compound	symmetry	case	method	remark	formation energy E_f [eV]
Zr₇C₃N₄	C2/m	neutral interstitial nitrogen, 42-atom cell, from the pure elements	r²SCAN	-	2.38
Sc6O5	C2/m	neutral Sc vacancy (site 1 of 2), 33-atom cell, O-rich	r²SCAN	-	-4.69
GaNb₃C	Cmcm	neutral gallium vacancy, 30-atom cell, from the pure elements	HSE	doubtful: it includes the strain energy of another functional's geometry	3.45
Rb₂Po₃	Cc	neutral polonium vacancy (site 1 of 3), 30-atom cell, Rb-rich	DFT-LDA	doubtful: it includes the strain energy of another functional's geometry	-0.11
Al₃Ru₆TaTi₂	P3̄m1	neutral aluminum vacancy (site 1 of 2), 36-atom cell, from the pure elements	GGA-PBEsol	-	5.32
Zn₄CdMgO₆	P3	neutral magnesium antisite on the zinc site (site 1 of 2), 36-atom cell, from the pure elements	TM	doubtful: it includes the strain energy of another functional's geometry	-2.58
Mo₅Ti₅Ge₃Si₃	Cm	neutral titanium antisite on the molybdenum site (4-fold site), 32-atom cell, from the pure elements	r²SCAN	-	-0.98
GaInScN₃	C2	neutral nitrogen vacancy (site 3 of 3), 36-atom cell, from the pure elements	r2SCAN+rVV10+SOC	doubtful: it includes the strain energy of another functional's geometry	3.21
ZrNi8Zn3	P3m1	neutral Zr-on-Ni antisite (site 2 of 4), 36-atom cell, from the pure elements	HSE	doubtful: it includes the strain energy of another functional's geometry	-0.99
Ag₄Sr₂SbAs₃	P4̄m2	neutral strontium vacancy, 30-atom cell, from the pure elements	r2SCAN+SOC	doubtful: it includes the strain energy of another functional's geometry	3.93
BeCsBr₃	R3m	neutral bromine vacancy, 35-atom cell, from the pure elements	GGA-PBEsol	-	3.50
InSc₂Y₃N₆	P3̄m1	neutral yttrium vacancy (site 1 of 2), 48-atom cell, from the pure elements	SevenNet-l3i5+D3(BJ) (machine-learned potential)	-	7.12